r2SCAN meta-GGA predicts that Rb3InHfO5 (C2/m) has a magnetic moment of 0.00 μ_B/atom.

DFT (PBE) predicts that the tantalum manganese boride Ta<sub>2</sub>MnB<sub>2</sub> (P4/mbm) has a magnetic moment of 0.00 μ_B/atom.

r2SCAN meta-GGA gives intermetallic LuNiIn<sub>2</sub> (Cmcm) a magnetic moment of 0.00 μ_B/atom.

r2SCAN+U gives the lanthanum nickel oxide LaNiO<sub>3</sub> (Pnma) a magnetic moment of 0.20 μ_B/atom.

r2SCAN+rVV10 predicts that rhombohedral BaBiO<sub>3</sub> has a magnetic moment of 0.00 μ_B/atom.

r2SCAN meta-GGA gives TmInO3 (R32) (remark: 4f moments left out) a magnetic moment of 0.00 μ_B/atom.

r2SCAN meta-GGA gives B2 VMn a magnetic moment of 0.10 μ_B/atom.

DFT (PBE) gives intermetallic Hf<sub>3</sub>Au (Pm-3n) a magnetic moment of 0.00 μ_B/atom.